Pd4Au2Cu5 (C2/m), (100) surface, 19.2 Å film; OFR2 (remark: doubtful); DOS within ~0.2 eV of E_F 0.342 states/eV per atom
ScTiO (P4/nmm), (110) surface, 4.4 Å film; LDA; DOS within ~0.2 eV of E_F 0.704 states/eV per atom
(001)-oriented Ag4Cu surface (No. 12), 11.4 Å slab; HSE06; DOS within ~0.2 eV of E_F 0.233 states/eV per atom
Ta2Mo3 (No. 166); r2SCAN; DOS within ~0.2 eV of E_F 0.444 states/eV per atom